DFT results

r2SCAN run on Ta3MoRu4Au4 [Imm2] (remark: doubtful: the cell and its end members may not have kept one structure) finished: mixing energy relative to TaRuAu and MoRuAu in the I4mm structure = 12.81 meV/atom
HISS run on TaMoRu2Au2 [#38] (remark: doubtful: the cell and its end members may not have kept one structure) finished: mixing energy relative to TaRuAu and MoRuAu in the I4mm structure = 19.61 meV/atom